Computed values

Within DFT (PBEsol), SrAl6 (P4/mmm) is found to have a mean atomic volume of 21.6 Å³ per atom.

Within r²SCAN+SOC, the (110) surface of MgZrAg (P4/nmm) (11.6 Å film) (remark: doubtful: it includes the strain energy of another functional's geometry) is found to have an E_surf of 1.39 J m-2.

Within hybrid DFT (HSE06), Ge substituting for Al in AlTiNbO6 (Cc) (1 in 4) is found to have a unit cell dimension a of 12.19 Å, a lattice constant b of 7.896 Å, a lattice parameter c of 5.369 Å, a mean dopant–neighbour distance over the 4 closest atoms of 1.769 Å and a change in cell volume per atom of 1.492 %.

Within DFT (PBEsol), SrLa3LiMg (I4/mmm) is found to have an average DOS within approximately ±0.4 eV of the Fermi level of 1.402 states/eV per atom and an energy relative to the composition-weighted average of SrLa3Mg2 and SrLa3Li2 in their P4/mmm forms of 5.326 meV atom⁻¹.